First-principles data

PBEsol predicts that Ba2ScTaO6 in Pmm2, No. 25 has a lowest optical phonon at the zone centre (negative if imaginary) of -41.78 cm⁻¹.